Calculated properties

PBEsol run on TiNbMo (space group P3m1, trigonal), W incorporated on the Mo sublattice, 1 out of 9 finished: density of states within about 0.4 eV of the Fermi level = 1.148 states/eV per atom
HSE06 run on Si4GeSn3 (space group Cmm2) finished: density of states within about 0.4 eV of the Fermi level = 0.020 states/eV per atom